Simulation summary

According to r2SCAN, the Mo-Cu-Al compound MoCu<sub>2</sub>Al in P4mm, No. 99 has a resistivity–mean free path product in the basal plane of 10.38 10⁻¹⁶ Ω m² and a product of resistivity and electron mean free path along the c direction of 15.96 10⁻¹⁶ Ω m².